First-principles data

BLYP predicts that a substitutional tungsten impurity at the germanium site in orthorhombic copper zinc germanium sulfide (sublattice concentration 1/4) has a net spin moment of the cell of 2 μB and a largest spin moment on one atom of 1.242 μB.
HSE06 hybrid DFT gives the (10-10) surface of Y3NiGa3Si2 (P-62m) (17.6 Å film) (remark: doubtful: it includes the strain energy of another functional's geometry) a surface energy of 1.09 J/m².
MACE-MPA-0+D3(BJ) (machine-learned potential) predicts that the (010) surface of CdZn4S3Te2 (Imm2) (6.1 Å film) has a surface energy of 0.52 J/m².
HISS predicts that the orthorhombic AgNi₂GaF₈ (100) surface (No. 65) (d_slab = 10.0 Å) has a largest spin moment on one atom of 1.829 μB.
r2SCAN meta-GGA predicts that a neutral phosphorus vacancy (next to 1 Pd and 3 Si) in orthorhombic PdSi₂P₃ (No. 44) (cell size N_atoms = 30) has a mean outward shift of the defect site's first shell of neighbours of -0.216 Å and a largest shift of a host atom of 0.713 Å.
HSE06 hybrid DFT gives Al substituting for Co in Sc3Co2Pd (P4/mmm) (1 in 8) a density of states within about 0.4 eV of the Fermi level of 0.401 states/eV per atom, a spin polarisation near the Fermi level of 24.22 % and a largest spin moment on one atom of 1.673 μB.
r2SCAN meta-GGA predicts that orthorhombic ordered Mo₁.₅W₀.₅CrPdN (No. 69) (remark: doubtful) has a density of 10.25 g/cm³, a mean distance to the nearest neighbour of 2.181 Å, a lattice constant a of 7.960 Å, a lattice constant b of 8.144 Å, a lattice constant c of 8.165 Å and a mean distance from Mo to its 2 nearest neighbours of 2.041 Å.
r2SCAN+rVV10 gives a neutral aluminum vacancy (12-fold site) in tetragonal ScCoAl₅ (No. 123) (28-atom supercell, referenced to the pure elements) a defect formation energy of 2.07 eV.
r2SCAN meta-GGA predicts that W substituting for Zr in ZrNi4P2 (P42/mnm) (1 in 4) has a lattice constant a of 6.865 Å, a lattice constant c of 3.517 Å, a mean distance from the doped site to its 18 nearest neighbours of 2.883 Å and a change in volume per atom of -1.643 %.
WC predicts that a substitutional oxygen impurity at the nitrogen site (5-fold site) in tetragonal Nb₄N₅ (No. 87) (sublattice concentration 1/20) (remark: doubtful: it includes the strain energy of another functional's geometry) has a substitution energy of -1.58 eV.
GGA-PBEsol gives a substitutional sodium impurity at the lead site (site 5 of 5) in monoclinic Pb₅Sn₂Se₂Te₅ (No. 8) (sublattice concentration 1/15) a substitution energy of -0.49 eV.
GGA-PBEsol predicts that NiAs-type scandium monotelluride has a density of states within about 0.4 eV of the Fermi level of 0.784 states/eV per atom.